Simulation summary

an O vacancy near the interface of amorphous Y2O3 on amorphous SiO2, 3.7 Å into the amorphous Y2O3 from interface 1, at a site bonded to 3 Y / hybrid DFT (HSE06) (remark: one site in one model; a lower structure may be missing; this method missed its lab check; includes rebonding) / charge transition level above the a-Y$_{2}$O$_{3}$ VBM for +2 → +1, at the fixed geometry of the initial charge state 4.97 eV / reorganization energy in the final charge state, q = +2 → +1 1.31 eV / charge transition level above the a-Y$_{2}$O$_{3}$ VBM for +1 → +2, at the fixed geometry of the initial charge state 2.22 eV / reorganization energy in the final charge state, q = +1 → +2 1.44 eV / mass-weighted displacement ΔQ between charge states +2 and +1 10.7 amu^½ Å